At the B2GP-PLYP-D3(BJ)//ωB97X-D3(BJ) level, the gas-phase ion-pair formation e⁻ + SiH(OMe)3 → SiH(OMe)2⁺ + OCH3⁻ + e⁻ (remark: not checked against measurements) shows a minimum energy thermochemically required for the reaction at 0 K of 9.95 eV.

According to RPBE on rescaled r2SCAN geometries, a freestanding 1.43-nm-thick (111)-oriented thin film of Au (gold) [Fm-3m, No. 225] (6 ML thick) (remark: this method missed its lab check on elements' work functions) has a Φ of 5.00 eV.

At the r2SCAN on HSE06 geometries level, Zn on Al's site in α-Al2O3 [R-3c] (charge 0, spin 1/2, about C1 symmetry, nucleus: O with 3 Al at 1.85 to 1.96 Å and 1 Zn at 1.92 Å, 3.94 Å from the atom with the most spin) shows an eQV_zz/h at the ¹⁷O nucleus of -4.19 MHz and a spin density integrated over the atom's Voronoi cell of 0.172 electrons.

According to DFT (r2SCAN), the Σ9 (771)/(-5-57) asymmetric tilt CSL boundary about the [1-10] axis in fcc Rh has a distance from the centre of the largest interstitial void to the nearest atomic nucleus of 2.08 angstrom.

At the scalar-relativistic r2SCAN level, the zirconium–barium neutral-atom pair in isolation (lowest-energy state found, with respect to the isolated atoms) (remark: not checked against measurements; r2SCAN's free Zr atom has a configuration that isn't the lowest in CCSD(T)) shows an interatomic potential energy U(r) at r = 1.8 Å of 10.88 eV, an interatomic potential energy U(r) at r = 2 Å of 3.976 eV, an interatomic potential energy U(r) at r = 2.2 Å of 0.871 eV, an interatomic potential energy U(r) at r = 2.4 Å of -0.590 eV and an interatomic potential energy U(r) at r = 2.6 Å of -1.171 eV.

According to RPBE + dilute-defect thermodynamics, Pd on Si's site in PdSi [Pnma] (remark: not checked against measurements) has a low-temperature effective formation energy at exact stoichiometry of 1.60 eV.

At the ωB97M(2)//PBE0-D3(BJ) level, the gas-phase reaction Te(SiMe3)Cl → TeCl + SiMe3 (remark: spin-orbit coupling is treated only roughly) shows a bond dissociation enthalpy (BDE) at 298 K of 283.4 kJ/mol.

According to RPBE on r2SCAN geometries, Sn substituting for Si at the (001) stacking fault in TiSi2 (titanium disilicide) [Fddd, No. 70] (R = 1/4[110], b < a < c setting) (remark: not checked against measurements) has a ΔE_seg (site adjacent to the fault plane, nearest position, negative = segregation favored) of -0.104 eV.